Computed values

amorphous In-Zn oxide (In:Zn = 1:5), Zn atom (bonded to 4 O at 1.93 to 2.03 Å), defect-free, quenched sample 3 by LAK on r2SCAN geometries (remark: such values missed their lab check; a learned potential made the glass) => ⁶⁷Zn quadrupolar coupling constant C_Q 15.1 MHz
amorphous ternary oxide containing gallium and zinc in a mole ratio of 1 to 2, Zn atom (bonded to 3 O at 1.86 to 1.93 Å), defect-free, quenched sample 5 by r2SCAN with semicore states (remark: such values missed their lab check; a learned potential made the glass) => ⁶⁷Zn quadrupolar coupling constant C_Q 58.4 MHz
amorphous ternary oxide containing gallium and zinc in a mole ratio of 1 to 1, Zn atom (bonded to 4 O; to 5 O without the defect; 2.39 Å from the defect) at an O vacancy holding one H (charge -1; as H on metal; the missing O was bonded to 2 Ga and 2 Zn; nearest metals Ga at 1.1 Å, Ga at 1.7 Å, Zn at 2.3 Å, Zn at 2.4 Å and Zn at 3.5 Å) by HSE06 on r2SCAN geometries (remark: such values missed their lab check; a learned potential made the glass; metals trap two of the electrons) => ⁶⁷Zn quadrupolar coupling constant C_Q 14.3 MHz
amorphous ternary oxide containing indium and zinc in a mole ratio of 1 to 3, Zn atom (bonded to 3 O; 3.34 Å from the defect) at interstitial H (charge +1; as a hydroxyl; nearest metals Zn at 2.4 Å, Zn at 2.4 Å, Zn at 2.6 Å, In at 2.6 Å and In at 2.9 Å) by HSE06 on r2SCAN geometries (remark: such values missed their lab check; a learned potential made the glass) => ⁶⁷Zn quadrupolar coupling constant C_Q 53.9 MHz
amorphous ternary oxide containing gallium and zinc in a mole ratio of 1 to 5, Zn atom (bonded to 3 O; to 4 O without the defect; 3.60 Å from the defect) at an O vacancy (charge +2; the missing O was bonded to 5 Zn; nearest metals Zn at 2.3 Å, Zn at 2.3 Å, Zn at 2.4 Å, Zn at 2.6 Å and Zn at 2.7 Å) by r2SCAN (remark: such values missed their lab check; a learned potential made the glass; includes a lasting rearrangement of the glass) => ⁶⁷Zn quadrupolar coupling constant C_Q 52.1 MHz, EFG tensor asymmetry 0.33
amorphous ternary oxide containing indium and zinc in a mole ratio of 1 to 2, Zn atom (bonded to 4 O at 1.95 to 2.07 Å) (the lower in coupling of 2 such), defect-free, quenched sample 6 by r2SCAN with semicore states (remark: such values missed their lab check; a learned potential made the glass; the sign means little, as η is near 1) => ⁶⁷Zn quadrupolar coupling constant C_Q -17.5 MHz
amorphous multicomponent oxide with In, Ga and Zn cations in a mole ratio of 1:3:6, Zn atom (neighbours O at 1.95, 1.98 and 2.12 Å; H at 1.57 Å; nearest metal Zn at 2.58 Å; 1.57 Å from the defect) at interstitial H (charge -1; as H on metal; nearest metals Zn at 1.6 Å, Zn at 1.8 Å, Zn at 2.6 Å, Ga at 2.9 Å and Ga at 3.4 Å) by LAK on r2SCAN geometries (remark: such values missed their lab check; a learned potential made the glass; usually not the lowest form at this charge; includes a lasting rearrangement of the glass) => ⁶⁷Zn quadrupolar coupling constant C_Q -24.8 MHz, EFG tensor asymmetry 0.84
amorphous ternary oxide containing gallium and zinc in a mole ratio of 2 to 1, Zn atom (neighbours O at 1.93, 1.93, 2.05 and 2.25 Å; nearest metal Ga at 3.03 Å; 3.75 Å from the defect) at interstitial H (charge +1; as a hydroxyl; nearest metals Ga at 2.5 Å, Ga at 2.6 Å, Ga at 2.7 Å, Zn at 2.9 Å and Ga at 2.9 Å) by HSE06 on r2SCAN geometries (remark: such values missed their lab check; a learned potential made the glass; includes a lasting rearrangement of the glass; the sign means little, as η is near 1) => ⁶⁷Zn quadrupolar coupling constant C_Q -30.2 MHz, EFG tensor asymmetry 0.94